First-principles data

a shorted metal-ferroelectric-metal structure of Pca2_1 Hf0.5Zr0.5O2(001) with W(110) as top and bottom electrodes (8 cation planes thick, ordered alloy, bcc W strained to fit the film, abrupt single-domain model, polarization counted from cubic fluorite, with 1/2 O removed and 1/2 N added for each outermost cation at its top interface, polarized toward the top interface) was studied in TASK on r²SCAN+rVV10 geometries (remark: not checked against measurements), where its out-of-plane internal field E_int in the film (positive if parallel to the polarization) equals -1.3 MV/cm.

Within r²SCAN+rVV10, antipolar orthorhombic (Pbca) Hf0.5Zr0.5O2 with Ca on 6.25% of the cation sites and Ta on 12.5% of the cation sites (stress-free, one quasi-random Hf13Zr13Ta4Ca2O64 cell) is found to have an effective coordination number (ECN) of Ca of 6.8, a mean bond length around Ca of 2.296 angstrom, an effective coordination number (ECN) of O of 3.3 and a mean bond length around O of 2.126 angstrom.

Within LAK on r²SCAN geometries, an O atom (bonded to 1 In, 1 Ga and 1 Zn at 1.83 to 2.06 Å) in amorphous oxide with a metal composition of In:Ga:Zn = 1:3:2 (defect-free, quenched sample 6) (remark: such values missed their lab check; a learned potential made the glass) is found to have a C_Q(¹⁷O) of 5.52 MHz.

Substitutional P on the C site at the C-core 90° Shockley partial in silicon carbide in F-43m (Burgers vector 1/6⟨112⟩, line along ⟨110⟩, glide plane (111), core structure: glide set, with the double-period reconstruction, one defect per 12.3 Å of line) was studied in r2SCAN (remark: this method missed its lab check in Si), where its defect–dislocation interaction energy at defect charge q = +1, with attraction counted as positive equals 1.78 eV.

Pbca-Hf0.5Zr0.5O2 (antipolar orthorhombic polymorph) (clamped to the polar phase's (011) plane at -1% biaxial strain, in its own lowest orientation, one quasi-random Hf16Zr16O64 cell) was studied in r2SCAN (remark: not checked against measurements), where its shortest pseudocubic lattice parameter equals 5.026 angstrom, its intermediate pseudocubic lattice parameter equals 5.075 angstrom and its largest pseudocubic lattice parameter equals 5.214 angstrom.

The band of the bend of CH bonded to two C and two Mo (mixed with the C-C stretch of CH bonded to two C and Mo; C-C stretch of CH bonded to two C and two Mo; the 2nd highest in wavenumber of 7 such; one mode per cell) at the reacting site after the step RuCp2 → Ru(C5H5)* + C5H5* on bare Mo(110) (1.1 nm² cell) was studied in PBEsol (remark: such values missed their lab check in r2SCAN+rVV10; the product may have lower forms), where its harmonic frequency ω equals 1250 1/cm.

Within r2SCAN, the Al-N pair (Al_Ga–N_i) in alpha-gallium(III) nitride (charge +3, C3v symmetry, atom: the defect's Al, with 5 N and 3 Ga as neighbours) is found to have a highest single-atom vibrational wavenumber with all other atoms frozen of 497 1/cm, a single-atom vibrational frequency along the axis of intermediate stiffness with all other atoms frozen of 497 1/cm and an Einstein wavenumber along the softest principal axis (all other atoms fixed) of 382 1/cm.

Within LDA + Landauer transport, the CsCl-type RuAl(110) / N (12.7 atoms/nm²) / CsCl-type RuAl(110) stack (listed from the bottom up, close-packed rows parallel) (remark: the same calculation in r2SCAN missed its lab check on sharp joins of pure metals; an idealized interface; its magnetic state is unsure; a lower structure may exist) is found to have a resistance-area product of 2.85 fΩ m², a mean electron reflection probability of 79.6 % and a ballistic Landauer conductance per unit area of 0.2791 ×10¹⁵ S/m².

The band of the Si-O stretch of OH bonded to Si (mixed with the bend of OH bonded to Si; motion of the slab's own bonds; 6 modes per cell) at the reacting site before the step O-H* + SiMe2(NMe2)2 → O-SiMe(NMe2)2* + CH4 on α-cristobalite SiO2(101) with 4.9 single silanols per nm² (1.6 nm² cell) was studied in PBEsol, where its mean length of the bonds involved in the stretch equals 1.641 angstrom.

Within r²SCAN+rVV10, an isolated Al adatom at an Ag-alloyed B-type step edge on Al(111) (Ag in alternate edge sites) (remark: this method missed its lab check on metal adatoms; the added element's arrangement is assumed; one such structure, met by chance) is found to have an adsorption energy relative to the gas-phase atom after incorporation into or restructuring of the surface of -3.524 eV.

Within r2SCAN, an O atom (neighbours Zn at 1.88 Å (which has 4 O), Zn at 1.96 Å (3 O), Ga at 1.98 Å (6 O), Zn at 2.09 Å (4 O); 2.62 Å from the defect) at interstitial H (charge -1; as H on metal; nearest metals Zn at 1.6 Å, Zn at 1.8 Å, Zn at 2.9 Å, In at 3.3 Å and Ga at 3.5 Å) in amorphous oxide with a metal composition of In:Ga:Zn = 1:2:1 (remark: such values missed their lab check; a learned potential made the glass; usually not the lowest form at this charge; includes a lasting rearrangement of the glass) is found to have a C_Q(¹⁷O) of 2.44 MHz and a η_Q of 0.33.

Within RPBE on r²SCAN geometries, substitutional Fe on the Al site in vanadium aluminum carbide in P6_3/mmc (remark: not checked against measurements) is found to have a Fe impurity formation energy, referenced to bulk Fe and bulk Al of 0.99 eV.

The Ca-Ti pair (Ca_Ga–Ti_Ga) in monoclinic gallia (charge +1, spin 1/2, on the Ga site with 6 O at a mean 2.00 Å and the Ga site with 6 O at a mean 2.00 Å, about C1 symmetry, nucleus: Ca with 6 O at 2.14 to 2.30 Å, part of the defect, 2.3 Å from the atom with the most spin) was studied in PBEsol on HSE06 geometries, where its integrated spin magnetization in the atom's Voronoi volume equals -0.003 electrons.

Within HSE06, the Ga-N pair (Ga_Al–N_i) in wurtzite aluminum nitride in P6_3mc (in its lowest form at each charge) (remark: not checked against measurements) is found to have a formation energy change ΔE_form at the VBM for defect charge +2 and a -1.5% hydrostatic change in cell volume of 288 meV, a formation energy change ΔE_form at the VBM for defect charge +2 and a +1.5% hydrostatic change in cell volume of -283 meV, an E_form(ε_biax = -2%) − E_form(ε_biax = 0), (001) plane, q = +2, E_F = E_V of 101 meV, an E_form(ε_biax = +2%) − E_form(ε_biax = 0), (001) plane, q = +2, E_F = E_V of -137 meV, a strain-induced shift in formation energy for the lowest-energy defect orientation, uniaxial stress along [100], -1% strain, q = +2, E_F = E_VBM of 2 meV and a strain-induced shift in formation energy for the lowest-energy defect orientation, uniaxial stress along [100], +1% strain, q = +2, E_F = E_VBM of -27 meV.

Diffusion of interstitial He in niobium trialuminide in I4/mmm was studied in PBEsol on rescaled r²SCAN geometries (remark: not checked against measurements; one hop wasn't confirmed by a DFT saddle, so a barrier may be higher), where its 3D migration energy barrier E_m without zero-point correction equals 1.20 eV and its activation energy for three-dimensional migration including r2SCAN zero-point energy equals 1.19 eV.

Ir(acac)(CO)2 coadsorbed with preadsorbed Al (4.4 per nm²) on Ir(211) (1.82 nm² cell, acac: acetylacetonate) was studied in rev-vdW-DF2 (remark: an adsorbed state may be short-lived), where its net charge of the adsorbed species by Bader analysis equals -1.84 e, its ΔΦ (after minus before adsorption) equals -0.37 eV and its highest-frequency harmonic mode of the adsorbate equals 3113 1/cm.

Within harmonic transition-state theory on optB88-vdW//rev-vdW-DF2, the elementary step AlI3(ads) → AlI2(ads) + I(ads) on NiAl(110) terminated by both Al and Ni, at a 1-dimethylamino-2-propoxide precoverage of 2.4 nm⁻² (1.64 nm² cell, dmap: 1-dimethylamino-2-propoxide) (remark: the same calculation in rev-vdW-DF2 missed its lab check on clean surfaces' barriers; it may split as it lands; the layer has a lower arrangement that the search missed; the saddle has no imaginary mode on a rigid slab; may be too fast, as any rise to the separated fragments isn't counted) is found to have a log10 k_fwd (s⁻¹) at 200 °C of 8.2, a log10 k_fwd (s⁻¹) at 300 °C of 8.9 and a log10 k_fwd (s⁻¹) at 400 °C of 9.5.

A C atom (bonded to H, 2 C and Ru; one of 8 alike) of intact adsorbed Ru(EtCp)2 on bare a-InGaZnO4 surface (coverage 0.86 per nm²) was studied in PBEsol ΔSCF on r²SCAN+rVV10 geometries (remark: not checked against measurements; one small patch, and a learned potential made the glass; a bond of the surface opens), where its core-level C 1s binding-energy shift (relative to C bonded to H, 2 C and Ru in gaseous Ru(EtCp)2, a mean over 8 such atoms) equals 1.25 eV.

a free-standing (010) film of 6 cation layers cut from polar orthorhombic (Pca21) ZrO2 (polar axis c, 2×1 cell, bare, doped with 1 La for Zr and 1 interstitial H per 54 Å² cell, dopants in the second cation layer) was studied in one-shot HSE06 on r²SCAN+rVV10 orbitals and geometries (remark: not checked against measurements), where its solution energy with chemical potentials set by H2O, hexagonal La2O3 and monoclinic ZrO2 equals -0.926 eV per La.

A Cl atom (bonded to W, and to Hf of the surface) of intact adsorbed WCl6 on a-HfO2 functionalized with OH at 6.7 groups/nm² (coverage 0.84 per nm²) was studied in r²SCAN on r²SCAN+rVV10 geometries (remark: one small patch, and a learned potential made the glass; at best metastable, as a reacted form is lower; a bond of the surface opens), where its net Bader charge of the chlorine atom in the ground state equals -0.53 e, its QTAIM charge of Cl in the presence of the core hole, including the hole's charge equals 0.04 e and its screening electrons gained by the adsorbate with the core hole (Bader count, which overstates charge transfer) equals 0.16.

Within r2SCAN, the (211) face of calcia in Fm-3m (15.6 Å slab, with a stepped cut in a cell of 6.78 × 8.30 Å, for the O atom 1.00 Å below the outermost atom) is found to have a net Bader charge of -1.48 e and a shortest oxygen-calcium distance of 2.104 angstrom.

Within r²SCAN+rVV10//rev-vdW-DF2, the reaction Si2H6* + Cl* → SiH3SiH2* + HCl* on Si-terminated TaSi2(10-12) precovered with 9.2 Cl per nm² (1.53 nm² cell) (remark: the same calculation in rev-vdW-DF2 missed its lab check on clean surfaces' barriers; the surface itself rearranges; the layer rearranges into a lower form than its reference; it may split as it lands; the layer rearranges into a higher form than its reference, and a lower one may exist; an adsorbed state may be short-lived; the layer has a lower arrangement that the search missed; the barrier may be too high, as the path starts above the reactants' lowest state; may include a further rebuilding of the surface; the layer is metastable) is found to have an E_act vs. separately adsorbed reactants of 3.01 eV.

Within ωB97M-V//ωB97X-D3(BJ), the gas-phase protolysis WH2Cp2 + HN(CH3)2 → WH(N(CH3)2)Cp2 + H2 (remark: this method missed its lab check on activation energies) is found to have a ΔH‡ (298 K, singlet path, vs. separated reactants) of 264.2 kJ/mol.

an O-vacancy defect near the SiO2–4H-SiC(11-20) interface (5.0 Å into the amorphous SiO2 from interface 1, total charge 0, reaction: Si-Si + H2 → Si-H + H-Si) was studied in r²SCAN+rVV10 (remark: one path at one site in one model; not checked against measurements), where its E_IS − E(site⁰) − E(H2, gas) equals 0.02 eV, its E_TS relative to neutral site + H2(g) equals 1.90 eV and its E_FS relative to neutral site + H2(g) equals -1.07 eV.